Computed values

r2SCAN predicts that Sc5Rh6Al (space group Immm) has an absorption cross section per unit volume of a small sphere in water from 400 to 700 nm of 21 μm²/μm³ and an absorption cross section per unit volume of a small sphere in water from 700 to 1350 nm of 5.3 μm²/μm³.
r2SCAN gives MnP-type iridium monosilicide an absorption cross section per unit volume of a small sphere in water from 400 to 700 nm of 6.5 μm²/μm³ and an absorption cross section per unit volume of a small sphere in water from 700 to 1350 nm of 6.1 μm²/μm³.
r2SCAN predicts that the ytterbium ruthenium silicide YbRu2Si2 (space group I4/mmm, no. 139) has an absorption cross section per unit volume of a small sphere in water from 400 to 700 nm of 19 μm²/μm³ and an absorption cross section per unit volume of a small sphere in water from 700 to 1350 nm of 7.6 μm²/μm³.
r2SCAN predicts that intermetallic YAuGa3 (space group I-4m2, no. 119) has an absorption cross section per unit volume of a small sphere in water from 400 to 700 nm of 11 μm²/μm³ and an absorption cross section per unit volume of a small sphere in water from 700 to 1350 nm of 4.1 μm²/μm³.